BeHg3Te4 [P-43m] by WC (remark: doubtful: it includes the strain energy of another functional's geometry) → energy of mixing from HgTe and BeTe in the F-43m structure 31.63 meV/atom